HSE06 run on Ga at the Si site near the SiO₂-on-GaN polar-face interfaces, 3.5 Å from the Ga-face GaN (0001) interface (interface 1) into the amorphous SiO₂, bonded to 4 O (remark: one site in one model; this method missed its lab check) finished: Fermi level position above the GaN VBM where the stable charge state changes between 0 and -1 = 0.53 eV, (0/-1) charge transition level below the CBM of GaN = 2.68 eV, (0/-1) charge transition level above the VBM of amorphous SiO₂ = 1.59 eV, trap depth below the conduction band of amorphous SiO₂, 0/-1 transition = 5.89 eV
r2SCAN run on Al₂O₃/GaN(0001) with F_N near the interface, Al₂O₃/GaN interface 1, gallium-polar (0001) orientation of the GaN, 6.2 Å into the GaN (remark: one site in one model; a metastable level in HSE06; the same calculation in HSE06 missed its lab check) finished: Fermi level position above the GaN VBM where the stable charge state changes between +2 and +1 = 2.24 eV, Fermi level position above the GaN VBM where the stable charge state changes between +1 and 0 = 1.83 eV
HISS run on an N vacancy near the interface of Al2SiO5 on GaN(0001), 6.2 Å into the GaN from interface 2, the N face, (000-1), of GaN against Al2SiO5, at a site bonded to 4 Ga (remark: one site in one model; the same calculation in HSE06 missed its lab check) finished: Fermi level position above the GaN VBM where the stable charge state changes between +3 and +1 = 0.81 eV, Fermi level position above the GaN VBM where the stable charge state changes between +1 and 0 = 3.48 eV, Fermi level position above the GaN VBM where the stable charge state changes between 0 and -1 = 3.55 eV